DFT results

[DFT (r2SCAN)] Hf2NiGa [#123]: density ρ = 11.98 g/cm³, average nearest-neighbor distance ⟨dNN⟩ = 2.785 Å, cell parameter a = 2.997 Å, c lattice constant = 7.492 Å, avg. NN distance at the Hf site (14 neighbors) = 3.009 Å
[DFT (r2SCAN)] In4PSb3 [#38]: density ρ = 5.428 g/cm³, average nearest-neighbor distance ⟨dNN⟩ = 2.706 Å, cell parameter a = 4.519 Å, lattice parameter b = 9.051 Å, c lattice constant = 12.80 Å, avg. NN distance at the In site (4 neighbors) = 2.772 Å
[DFT-PBEsol] DyZr2N3 [#164]: density ρ = 8.640 g/cm³, average nearest-neighbor distance ⟨dNN⟩ = 2.288 Å, cell parameter a = 3.259 Å, c lattice constant = 8.087 Å, avg. NN distance at the Dy site (6 neighbors) = 2.391 Å
[r²SCAN+D3(BJ)] As2OSeS [#1]: density ρ = 4.263 g/cm³, average nearest-neighbor distance ⟨dNN⟩ = 2.115 Å, cell parameter a = 4.363 Å, lattice parameter b = 5.566 Å, c lattice constant = 9.035 Å, average distance from S to its 2 nearest neighbors = 2.299 Å
[DFT (r2SCAN)] NbB2 [Pmmn]: density ρ = 5.991 g/cm³, average nearest-neighbor distance ⟨dNN⟩ = 1.997 Å, cell parameter a = 2.999 Å, lattice parameter b = 4.845 Å, c lattice constant = 4.370 Å, avg. NN distance at the Nb site (8 neighbors) = 2.401 Å; vs measured: NbB2 (hexagonal, P6/mmm): density = 6.97 g/cm³
[DFT (r2SCAN)] Na2HfF6 [#162]: density ρ = 4.557 g/cm³, average nearest-neighbor distance ⟨dNN⟩ = 2.069 Å, cell parameter a = 5.447 Å, c lattice constant = 4.799 Å, avg. NN distance at the Hf site (6 neighbors) = 2.009 Å
[DFT (r2SCAN)] La4Ga2Si3Ge3 [#5]: density ρ = 6.011 g/cm³, average nearest-neighbor distance ⟨dNN⟩ = 2.646 Å, cell parameter a = 6.248 Å, lattice parameter b = 14.12 Å, c lattice constant = 6.245 Å, ∠(a, c) of the conventional cell = 91.30 °
[r²SCAN+D3(BJ)] In3GaSe4I4 [#1]: density ρ = 5.013 g/cm³, average nearest-neighbor distance ⟨dNN⟩ = 2.579 Å, cell parameter a = 7.954 Å, lattice parameter b = 8.025 Å, c lattice constant = 8.211 Å, average distance from Ga to its 4 nearest neighbors = 2.484 Å
[DFT (r2SCAN)] ZrWIr6 [#123]: density ρ = 19.81 g/cm³, average nearest-neighbor distance ⟨dNN⟩ = 2.718 Å, cell parameter a = 5.541 Å, c lattice constant = 3.900 Å, avg. NN distance at the Zr site (12 neighbors) = 2.796 Å
[DFT-PBEsol] Cd4S3O [#8]: density ρ = 5.207 g/cm³, average nearest-neighbor distance ⟨dNN⟩ = 2.365 Å, cell parameter a = 14.66 Å, lattice parameter b = 4.014 Å, c lattice constant = 6.899 Å, ∠(a, c) of the conventional cell = 118.0 °
[DFT (r2SCAN)] CaAgP [#194]: density ρ = 4.753 g/cm³, average nearest-neighbor distance ⟨dNN⟩ = 2.716 Å, cell parameter a = 4.323 Å, c lattice constant = 7.724 Å, avg. NN distance at the Ag site (3 neighbors) = 2.496 Å
[DFT (r2SCAN)] LaCu4Ga [#65]: density ρ = 7.952 g/cm³, average nearest-neighbor distance ⟨dNN⟩ = 2.623 Å, cell parameter a = 5.214 Å, lattice parameter b = 8.942 Å, c lattice constant = 4.146 Å, avg. NN distance at the La site (18 neighbors) = 3.212 Å